DFT results

crystal; space group; case; functional; result
BaMnP2S8; P-3, trigonal; at 300 K; DFT (r2SCAN); "lattice thermal conductivity 1.3 W/(m K); isotopically pure lattice thermal conductivity 1.3 W/(m K); lattice thermal conductivity in 100 nm grains 1.1 W/(m K); lattice thermal diffusivity 0.79 mm²/s; isochoric heat capacity 1.67 MJ/(m³ K); heat capacity weighted anharmonic linewidth percent of frequency 3.0"
antimony trisulfide; C2/m, monoclinic; mobile electrons; r2SCAN+SOC; "highest power factor over relaxation time (300 K) 8.4 ×10¹⁰ W/(m K² s); highest power factor over relaxation time (600 K) 20 ×10¹⁰ W/(m K² s); highest power factor over relaxation time (900 K) 28 ×10¹⁰ W/(m K² s)"
AlSiSe3; P-31m; at 600 K; r2SCAN+rVV10; "cubic forces at classical thermal displacements percent of harmonic 21; four phonon percent of heat carrying phonons scattering 8; tunnelling percent of conductivity 7"
Cl6RbTa; C2/c, monoclinic; -; r2SCAN+rVV10; "rms displacement along one axis at 0 K (Rb) 0.062 Å; rms displacement along one axis at 0 K (Ta) 0.038 Å; rms displacement along one axis at 0 K (Cl) 0.064 Å"